compound, system, functional, remark, result
"hydroxylated α-cristobalite SiO₂(101) (single silanols, 4.9 OH/nm²)", "Si atom (in C3H9O3Si; bonded to 3 C, and to O of the surface) of the adsorbed product of the step O-SiMe3* + O3 → O-SiMe2(CH2-OOOH)* (earlier: SiMe3(NMe2) binds at O-H and loses NMe2 as HNMe2), at a coverage of 0.61/nm²", HSE06 ΔSCF on r²SCAN+rVV10 geometries, not checked against measurements; the product may have lower forms, core-level Si 2p3/2 binding-energy shift (relative to Si bonded to N and 3 C in gaseous SiMe3(NMe2)) 0.86 eV
"Ir(111), with a quarter layer of O in fcc hollows (2×2)", "Si atom (bonded to 2 H, and to O and Ir of the surface) of intact adsorbed SiH2, coverage 0.98 per nm²", r²SCAN ΔSCF on r²SCAN+rVV10 geometries, "not checked against measurements; at best metastable, as a reacted form is lower; a bond of the surface opens", "core-level Si 2p3/2 binding-energy shift (relative to Si bonded to 2 H in gaseous SiH2, after adding the adsorbate-free surface's work function) -3.13 eV; initial-state part of the Si 2p3/2 shift (relative to Si bonded to 2 H in gaseous SiH2, after adding the adsorbate-free surface's work function) 0.48 eV; final-state (screening) part of the Si 2p3/2 shift (relative to Si bonded to 2 H in gaseous SiH2, after adding the adsorbate-free surface's work function) -3.61 eV"
"p(2×1)-O/Mo(110) (0.5 ML, threefold hollow)", "Si atom (in C3H7Cl2Si; bonded to C and 2 Cl, and to O of the surface) of reacted Si(nPr)Cl3 (split into C3H7Cl2Si (on O) and Cl (on Mo)), at a coverage of 0.89/nm²", r²SCAN ΔSCF on r²SCAN+rVV10 geometries, not checked against measurements; other products may be lower, "core-level Si 2p3/2 binding-energy shift (relative to Si bonded to C and 3 Cl in gaseous Si(nPr)Cl3, after adding the adsorbate-free surface's work function) -1.20 eV; initial-state part of the Si 2p3/2 shift (relative to Si bonded to C and 3 Cl in gaseous Si(nPr)Cl3, after adding the adsorbate-free surface's work function) 0.50 eV; final-state (screening) part of the Si 2p3/2 shift (relative to Si bonded to C and 3 Cl in gaseous Si(nPr)Cl3, after adding the adsorbate-free surface's work function) -1.70 eV"
"NiSi(010) (clean surface, Pnma indexing, b = shortest axis)", "Si atom (bonded to 3 C and N) of intact adsorbed SiMe3(NMe2), at a coverage of 0.89/nm²", RPBE ΔSCF on r²SCAN+rVV10 geometries, "not checked against measurements; the thin slab distorts; the surface is metastable, as it has a lower form; the hole is probably overscreened in this small cell", "core-level Si 2p3/2 binding-energy shift (relative to Si bonded to N and 3 C in gaseous SiMe3(NMe2), after adding the adsorbate-free surface's work function) 0.47 eV"
bare α-Al2O3(0001), "Si atom (in C4H12NSi; bonded to 2 C and N, and to O of the surface) of the adsorbed product of the step SiMe2(NMe2)2 → SiMe2(NMe2)* + NMe2*, coverage 0.73 per nm²", PBEsol ΔSCF on r²SCAN+rVV10 geometries, not checked against measurements; the product may have lower forms, core-level Si 2p3/2 binding-energy shift (relative to Si bonded to 2 N and 2 C in gaseous SiMe2(NMe2)2) 0.68 eV
uncovered (0001) face of ruthenium, "Si atom (bonded to F and 3 C) of intact adsorbed SiMe3F, at a coverage of 0.99/nm²", RPBE ΔSCF on r²SCAN+rVV10 geometries, "not checked against measurements; at best metastable, as a reacted form is lower; the hole is probably overscreened in this small cell", "core-level Si 2p3/2 binding-energy shift (relative to Si bonded to F and 3 C in gaseous SiMe3F, after adding the adsorbate-free surface's work function) -0.60 eV"
hydroxylated monoclinic HfO₂ (-111) facet with 2.3 terminal OH and 2.3 μ-OH groups per nm², "Si atom (bonded to 3 Cl and Si, and to 2 O of the surface) of intact adsorbed Si2Cl6, at a coverage of 0.76/nm²", r²SCAN ΔSCF on r²SCAN+rVV10 geometries, "not checked against measurements; partly dissociated, with a bond stretched by over 18%; at best metastable, as a reacted form is lower", core-level Si 2p3/2 binding-energy shift (relative to Si bonded to 3 Cl and Si in gaseous Si2Cl6) -1.92 eV; initial-state part of the Si 2p3/2 shift (relative to Si bonded to 3 Cl and Si in gaseous Si2Cl6) -0.71 eV; final-state (screening) part of the Si 2p3/2 shift (relative to Si bonded to 3 Cl and Si in gaseous Si2Cl6) -1.21 eV
clean Si(100)-p(2×2) with buckled dimers, "Si atom (in Cl5Si2; bonded to 2 Cl and Si, and to Si of the surface) of reacted Si2Cl6 (split into Cl5Si2 (on Si) and Cl (on Si)), at a coverage of 0.85/nm²", r²SCAN ΔSCF on r²SCAN+rVV10 geometries, not checked against measurements; other products may be lower, core-level Si 2p3/2 binding-energy shift (relative to Si bonded to 3 Cl and Si in gaseous Si2Cl6) -2.45 eV; initial-state part of the Si 2p3/2 shift (relative to Si bonded to 3 Cl and Si in gaseous Si2Cl6) -0.53 eV; final-state (screening) part of the Si 2p3/2 shift (relative to Si bonded to 3 Cl and Si in gaseous Si2Cl6) -1.92 eV
(-111)-oriented monoclinic ZrO₂ after surface hydroxylation (4.5 × 10¹⁴ OH/cm² in bridging sites), "Si atom (in C3H9Si; bonded to 3 C, and to O of the surface) of reacted SiMe3Cl (split into C3H9Si (on O) and Cl (on Zr)), at a coverage of 0.75/nm²", r²SCAN ΔSCF on r²SCAN+rVV10 geometries, not checked against measurements; other products may be lower, core-level Si 2p3/2 binding-energy shift (relative to Si bonded to 3 C and Cl in gaseous SiMe3Cl) -0.91 eV; initial-state part of the Si 2p3/2 shift (relative to Si bonded to 3 C and Cl in gaseous SiMe3Cl) 0.05 eV; final-state (screening) part of the Si 2p3/2 shift (relative to Si bonded to 3 C and Cl in gaseous SiMe3Cl) -0.96 eV
β-Si3N4(0001) with 6.0 NH2 and 6.0 NH per nm², "Si atom (in Cl5Si2; bonded to 3 Cl and Si) of the adsorbed product of the step N-H* + Si2Cl6 → N-Si(SiCl3)Cl2* + HCl (SiCl3 = trichlorosilyl), coverage 0.67 per nm²", PBEsol ΔSCF on r²SCAN+rVV10 geometries, not checked against measurements; the product may have lower forms, core-level Si 2p3/2 binding-energy shift (relative to Si bonded to 3 Cl and Si in gaseous Si2Cl6) -1.78 eV
bare amorphous InGaZnO4, "Si atom (bonded to 3 C and Cl) of intact adsorbed SiMe3Cl, coverage 0.86 per nm²", PBEsol ΔSCF on r²SCAN+rVV10 geometries, "not checked against measurements; one small patch, and a learned potential made the glass; at best metastable, as a reacted form is lower", core-level Si 2p3/2 binding-energy shift (relative to Si bonded to 3 C and Cl in gaseous SiMe3Cl) 0.45 eV
bare RuAl(110), "Si atom (bonded to 2 C and 2 Cl) of intact adsorbed SiMe2Cl2, coverage 1.00 per nm²", PBEsol ΔSCF on r²SCAN+rVV10 geometries, "not checked against measurements; at best metastable, as a reacted form is lower", "core-level Si 2p3/2 binding-energy shift (relative to Si bonded to 2 C and 2 Cl in gaseous SiMe2Cl2, after adding the adsorbate-free surface's work function) -1.00 eV"
bare Rh(111), "Si atom (in SiH; bonded to H, and to 3 Rh of the surface) of reacted SiH4 (split into SiH (on Rh) and 3 × H (on Rh)), coverage 1.01 per nm²", r²SCAN ΔSCF on r²SCAN+rVV10 geometries, not checked against measurements; other products may be lower, "core-level Si 2p3/2 binding-energy shift (relative to Si bonded to 4 H in gaseous SiH4, after adding the adsorbate-free surface's work function) -2.87 eV; initial-state part of the Si 2p3/2 shift (relative to Si bonded to 4 H in gaseous SiH4, after adding the adsorbate-free surface's work function) 1.17 eV; final-state (screening) part of the Si 2p3/2 shift (relative to Si bonded to 4 H in gaseous SiH4, after adding the adsorbate-free surface's work function) -4.04 eV"
"distorted, bare (100) slab of cubic TaN", "Si atom (in Cl2HSi; bonded to H and 2 Cl, and to Ta of the surface) of reacted SiHCl3 (split into Cl2HSi (on Ta) and Cl (on Ta)), at a coverage of 0.65/nm²", PBEsol ΔSCF on r²SCAN+rVV10 geometries, "not checked against measurements; the thin slab distorts; the surface is metastable, as it has a lower form; the slab is probably too thin, so it may be 0.4 eV off; other products may be lower", "core-level Si 2p3/2 binding-energy shift (relative to Si bonded to H and 3 Cl in gaseous SiHCl3, after adding the adsorbate-free surface's work function) -4.50 eV"
"(111)-oriented CoSi₂ with a bare surface ending in the atomic planes Si, Co, Si", "Si atom (bonded to 3 H and N) of intact adsorbed SiH3(NEt2), at a coverage of 0.91/nm²", PBEsol ΔSCF on r²SCAN+rVV10 geometries, "not checked against measurements; at best metastable, as a reacted form is lower", "core-level Si 2p3/2 binding-energy shift (relative to Si bonded to 3 H and N in gaseous SiH3(NEt2), after adding the adsorbate-free surface's work function) -0.21 eV"